First-principles data

Within GGA-PBEsol, an isolated sheet of ordered W0.5Mo0.5S2 (in-plane εxx = εyy = +0.75%) is found to have a lowest optical phonon at the zone centre (negative if imaginary) of 142.1 cm⁻¹.

Within r2SCAN meta-GGA, an isolated sheet of TiSe2 (titanium diselenide) (in-plane εxx = εyy = -3%) is found to have a density of states within about 0.2 eV of the Fermi level of 0.259 states/eV per atom, an energy relative to the unstrained cell of 21.60 meV/atom and a mean in-plane stress, positive in tension of -2.854 N/m.

Within GGA-PBEsol, hexagonal LaH2F [P6/mmm, #191] (uniaxial strain ε = -1% along [11-20]) (remark: without LO-TO splitting) is found to have a top optical phonon of 1144 cm⁻¹.

monoclinic ordered Hf0.25Zr0.25Ti0.5O2 [C2/m, #12] (+1% (100) biaxial strain) was studied in r2SCAN meta-GGA, where its lattice constant a equals 9.317 Å, its lattice constant b equals 6.285 Å, its lattice constant c equals 4.764 Å, its density equals 5.874 g/cm³, its mean distance to the nearest neighbour equals 1.995 Å and its shortest distance from Hf to its first shell of neighbours equals 2.060 Å.

Within GGA-PBE, cubic vanadium cobalt indium carbide V12Co8In3C6 [Fm-3m, #225] is found to have a net moment of 0.00 μB per atom.

ferroelectric LiTaO3 [R3c] (-1% biaxial strain in the (0001) plane) was studied in GGA-PBE, where its energy relative to the unstrained cell equals 1.808 meV/atom and its mean in-plane stress, positive in tension equals -2.366 GPa.

rhombohedral lithium niobium bismuth oxide Li2NbBiO6 [R3, #146] (uniaxial strain ε = -2.4% along [1-100]) was studied in SevenNet-0 (machine-learned potential), where its volume equals 12.3 Å³ per atom.

rhombohedral molybdenum indium sulfide Mo6InS8 [R-3, #148] (-2.25% (0001) biaxial strain) was studied in GFN1-xTB (tight binding), where its volume equals 17.4 Å³ per atom.

rhombohedral ordered PbS0.5Se0.5 [R-3m, #166] was studied in PET-OMAD-S (machine-learned potential), where its volume equals 27.1 Å³ per atom.

rhombohedral Zr5C2N3 [R-3m, #166] was studied in PET-OMAD-S (machine-learned potential), where its elastic constant C44 equals 172.1 GPa, its Poisson's ratio (Hill average) equals 0.237, its longitudinal speed of sound in a polycrystal equals 7.726 km/s, its transverse speed of sound in a polycrystal equals 4.535 km/s and its elastic Debye temperature equals 650.9 K.

orthorhombic Mn2FePt3 intermetallic [Pmmm, #47] was studied in GGA-PBE (remark: not the ground state), where its net moment equals 1.86 μB per atom.

hexagonal YNbN2S [P-6m2, #187] (uniaxial strain ε = -0.5% along [0001]) was studied in PBE0@PBE, where its computed band gap equals 1.82 eV.